Simulation summary

compound; symmetry; functional; remark; total magnetic moment per atom [μB per atom]
Eu2PI; R-3m; DFT-PBE; -; 3.50
W3MnB4; Pmm2; DFT (r2SCAN); -; 0.34
SnGeSe2; Pmn21; r2SCAN+rVV10; -; 0.00
LiFe2F6; P312; r2SCAN+U; the magnetic order is undecided; 0.00
AgHgVO4; C2/c; DFT (r2SCAN); -; 0.00
PbTiO3; Pm-3m; DFT (LDA); -; 0.00
Li4SbS2Br3; C2/m; r2SCAN+D4; -; 0.00
CaFeRhAs2; I-4m2; DFT (r2SCAN); -; 0.00
NaTl4O2I; P-1; r2SCAN+rVV10; -; 0.00
AuIO4; C2/c; DFT-PBE; -; 0.00
MgMn2P2; P4mm; r2SCAN+rVV10; -; 0.00
HgZnS2; R3m; r2SCANh; -; 0.00
Cs2UI4Br2; I4/mmm; r2SCAN+rVV10; -; 0.00
TlPr2CuO6; P21/c; DFT (r2SCAN); 4f moments left out; 0.00
LaAuAl; P-62m; DFT (r2SCAN); -; 0.00
NaSnAs; R3m; r2SCAN+rVV10; -; 0.00
perovskite CeFeO3; -; DFT-PBE; -; 0.00
Lu2Ni9AlH; Amm2; DFT (r2SCAN); -; 0.13
KBa2CoO5; I4/mcm; r2SCAN+U; -; 0.57
KAgFe4O8; R3m; r2SCAN+U; the magnetic order is undecided; 0.00
AcCl3; P63/m; DFT (r2SCAN); -; 0.00
RbLiAu4; Cmmm; DFT (r2SCAN); -; 0.00
PbSiF6; R-3m; DFT-PBE; -; 0.00
Ni3O3(OH); Imma; r2SCAN+U; -; 0.00